α-cristobalite SiO2(101) surface with 4.9 single silanol groups per nm², C atom (in C4H11O2Si; bonded to 2 H and 2 C) of the adsorbed product of the step O-Si(nPr)(OMe)2* + H2O → O-Si(nPr)(OH)(OMe)* + MeOH (earlier: Si(nPr)(OMe)3 binds at O-H and loses OMe as MeOH), surface coverage 0.61 nm⁻² by r2SCAN ΔSCF on r2SCAN+rVV10 geometries (remark: its lab check passed, but had no case like this; the product may have lower forms) => C 1s core-level binding energy (CLBE, from the surface's pre-adsorption vacuum level, aligned to one measured peak) 290.39 eV